Formula, Symmetry, Case, Theory, Remark, Result, measured
Ti4AlN4, I4/m, -, GFN1-xTB (tight binding), -, average volume per atom 9.3 Å³/atom, -
Na2MgZnF6, R3, -, GGA-PBEsol, -, computed bandgap 4.78 eV, -
Mg2AgAlTe4, I-42m, (100) in-plane biaxial strain of -1.5%, GGA-PBEsol, -, "directional harmonic mean hole mass ⟨1/m_h*⟩⁻¹ 0.372 mₑ; strain energy per atom 1.853 meV atom⁻¹; average in-plane normal stress (+ tensile, − compressive) -0.627 GPa", -
Hg2Zn3Se4Te, R3m, -, Stillinger-Weber (force field), without LO-TO splitting, highest-frequency Γ mode without LO–TO splitting 317 cm-1, -
Mo3S4Se2, Cm, (001) in-plane biaxial strain of +1.5%, HSE06+D3, -, average volume per atom 18.8 Å³/atom, -
Mn6GaGe, P4/mmm, -, rVV10, not the ground state, orbital moment m_orb of the most strongly magnetic element 0.021 μ_B; ν_H 0.345; polycrystalline P-wave velocity 5.608 km s⁻¹; polycrystalline transverse sound velocity 2.726 km s⁻¹; θ_D from the mean sound velocity 395.7 K, -
Nb3TaVN5, Cm, (001) in-plane biaxial strain of -2%, PET-OMAD-S (machine-learned potential), -, average volume per atom 10.0 Å³/atom, -
NbCo2Si, Fm-3m, -, RPA@PBEsol, doubtful: it includes the strain energy of another functional's geometry, heat of formation -0.29 eV/atom, -
Ga3AlBSb5, R3m, +2% biaxial strain in the (0001) plane, HSE, -, computed bandgap 0.00 eV, -
Mg4HgSe5, I4/mmm, -, PET-OMat-S (machine-learned potential), -, heat of formation -0.97 eV/atom, -
Ni3AuSn2, P6/mmm, P6/mmm order with 33% unlike pairs, mBEEF, doubtful, D(E) averaged from about 0.4 eV below to about 0.4 eV above E_F 0.534 states/eV per atom, -
YMgAsO, P4/nmm, -, r²SCAN, -, lowest q = 0 optical phonon frequency ν_opt (minus sign if imaginary) 41.87 cm-1, -
IrB, Cmcm, (010) in-plane biaxial strain of -1.5%, HSEsol, -, average volume per atom 10.7 Å³/atom, -
SrCa3Hf4Sb8, R-3m, at 4 gigapascals, r²SCAN, -, lattice parameter a 8.281 angstrom; cell parameter along the c axis 21.73 angstrom; calculated density 7.320 g/cm^3; average distance from each atom to its closest neighbor 2.937 angstrom; shortest Sr–X distance (X in the first shell) 3.141 angstrom; maximum first-shell bond length around strontium 3.141 angstrom, -
UV2, P6/mmm, -, r²SCAN, -, D(E) averaged from about 0.2 eV below to about 0.2 eV above E_F 2.154 states/eV per atom; ⟨v_F⟩ 1.954 10⁵ m/s, -
Ta5NbSi4, P4/m, -, PBEsol+DMFT, -, max. long-lived d moment (PM state) 0.140 μ_B; maximum short-time (τ = 0) d-shell moment 1.721 μ_B; quasiparticle mass enhancement 1.026, -
MnPd2Pt9, P4/mmm, -, PBEsol+SOC, -, D(E) averaged from about 0.4 eV below to about 0.4 eV above E_F 1.233 states/eV per atom; max. atomic spin moment m_s 3.667 μ_B; max. abs. orbital moment on a single atom 0.035 μ_B, -
Au7Ag, Fm-3m, -, r²SCAN, -, calculated density 17.64 g/cm^3; average distance from each atom to its closest neighbor 2.914 angstrom; lattice parameter a 8.241 angstrom; average Au-site bond length (12 nearest neighbors) 2.914 angstrom, -
Co7Ag, Fm-3m, -, GGA-PBEsol, -, average volume per atom 11.2 Å³/atom, -
CoFe, Cmme, -, revTPSS, -, net spin moment 2.15 Bohr magnetons per atom, CoFe (Pm-3m): saturation moment per atom = 2.5 μB (0 K)
NbS3, Cmcm, -, LDA, -, D(E) averaged from about 0.2 eV below to about 0.2 eV above E_F 0.263 states/eV per atom, -
Fr2AsOF5, I4mm, -, r²SCAN+D4, -, average electron effective mass 0.66 mₑ, -
Ba2ZnO3, P-3m1, -, HSE, -, average electron effective mass 0.37 mₑ, -
Pb7S6Se, R-3, -, PET-MAD-S 1.6 (machine-learned potential), -, isotropic shear modulus μ (Hill approximation) 26.53 GPa; polycrystalline Young's modulus (Hill) 68.55 GPa; c11 89.05 GPa; c12 31.58 GPa; c13 44.42 GPa; c33 75.25 GPa, -
Ga6AlAs6Sb, R3m, (11-20) in-plane biaxial strain of +3%, GGA-PBEsol, -, average volume per atom 24.6 Å³/atom, -
TiTe3, P4/mmm, (110) in-plane biaxial strain of -2%, GGA-PBEsol, -, out-of-plane strain normal to (110) 1.026 %, -
Hf2NbAl, Cmcm, -, r²SCAN, -, average volume per atom 19.3 Å³/atom, -
IrNiSi, P4/nmm, -, BEEF-vdW, -, average volume per atom 12.6 Å³/atom, -
Ti4Nb5, P-3m1, -, GGA-PBEsol, -, average volume per atom 16.9 Å³/atom, -
Zr2PtIr3Si4, P-4m2, -, HSE, -, D(E) averaged from about 0.2 eV below to about 0.2 eV above E_F 0.248 states/eV per atom; isotropic shear modulus μ (Hill approximation) 73.15 GPa; polycrystalline Young's modulus (Hill) 198.2 GPa; c11 300.9 GPa; c12 174.8 GPa; c13 199.4 GPa, -
Na4K2I5Cl, C2/m, +1.2% [010]/[001] shear strain, r²SCAN, -, directional harmonic mean hole mass ⟨1/m_h*⟩⁻¹ 0.993 mₑ; shear stress 0.076 GPa, -
PuIn3, P4/mmm, -, PET-OMat-S (machine-learned potential), not the ground state, average volume per atom 25.4 Å³/atom, -